{"formula": "Mn₂BN", "sg": "P6₃/mmc, hexagonal", "case": "double counting: fixed, bands: pbesol, kelvin: 600", "xc": "PBEsol+DMFT at 600 K with a fixed double counting", "spectral weight on magnetic ions normalised to the total at the poorer edge of the DMFT energy gap, assigned 0 if there is no gap or a broad band sets it [%]": 0.00}
{"formula": "nickel thorium nitride Ni₂Th₇N₅", "sg": "Cmmm, orthorhombic", "xc": "r2SCAN", "bulk modulus [GPa]": 144}
{"formula": "SrYO2", "sg": "P21/m", "xc": "r2SCAN", "cell volume per atom [Å^3/atom]": 18.6}
{"formula": "lanthanum zinc oxide LaZnO₂", "sg": "Pmm2, orthorhombic", "xc": "r2SCAN", "mass per unit volume [g cm⁻³]": 6.54, "E_compound − E_competing phases [meV atom⁻¹]": 91, "cohesive energy per atom [eV/atom]": 5.39, "DOS at the Fermi level [per eV per atom]": 0.04}
{"formula": "In2Sn2O5", "sg": "P-4m2", "xc": "r2SCAN+rVV10", "computed band gap [eV]": 0.00}
{"formula": "manganese iron oxide Mn₂Fe₂O₅", "sg": "P3m1, trigonal", "xc": "r2SCAN+U+rVV10", "ΔHf [eV/atom]": -1.77}
{"formula": "YO2", "sg": "I4/mmm", "xc": "r2SCAN", "mass per unit volume [g cm⁻³]": 5.22, "E_compound − E_competing phases [meV atom⁻¹]": 235, "cohesive energy per atom [eV/atom]": 6.26, "DOS at the Fermi level [per eV per atom]": 0.20}
{"formula": "A15 Nb₃Ga", "xc": "r2SCAN", "ΔHf [eV/atom]": -0.24}
{"formula": "lutetium iridium oxide LuIrO₄", "sg": "P2₁/c, monoclinic", "xc": "r2SCAN", "mass per unit volume [g cm⁻³]": 10.23, "E_compound − E_competing phases [meV atom⁻¹]": 51, "cohesive energy per atom [eV/atom]": 5.85}
{"formula": "Mn-Co-Al compound MnCoAl", "sg": "P3̄m1, trigonal", "xc": "r2SCAN", "mass per unit volume [g cm⁻³]": 6.28, "cohesive energy per atom [eV/atom]": 4.20, "DOS at the Fermi level [per eV per atom]": 0.362}
{"formula": "Ag₃(HSeO₄)(SeO₄)", "sg": "Cc, monoclinic", "xc": "r2SCAN", "ΔHf [eV/atom]": -0.57}
{"formula": "titanium niobium arsenide TiNbAs₂", "sg": "P2₁/m, monoclinic", "case": "(0 0 1) slab", "xc": "r2SCAN", "surface energy per unit area [J/m²]": 1.32}
{"formula": "LiYCu2O4", "sg": "I4/mmm", "xc": "r2SCAN+U", "elastic shear modulus [GPa]": 68, "Young's modulus [GPa]": 178}
{"formula": "Hg2Cd3SeS4", "sg": "I-4m2", "case": "(101) surface", "xc": "r2SCAN+rVV10", "surface energy per unit area [J/m²]": 0.53}
{"formula": "MnRu2Se5", "sg": "Cmc21", "xc": "PET-OMat, harmonic, on a structure that the potential relaxed and DFT didn't", "MLIP-predicted lowest ω_opt(Γ) (< 0 if imaginary) [cm-1]": 19, "MLIP highest zone-center phonon frequency without the non-analytical correction [cm-1]": 274, "lowest vibrational wavenumber among modes that double the unit cell (machine-learned force field, negative when imaginary) [cm-1]": -43, "imaginary soft-mode frequency from an ML potential (most negative value, 0 if none) [cm-1]": -43, "maximum phonon frequency (machine-learning potential) [cm-1]": 274}
{"formula": "SrRu₂SiBi₂", "sg": "P1, triclinic", "xc": "r2SCAN", "cell volume per atom [Å^3/atom]": 24.0}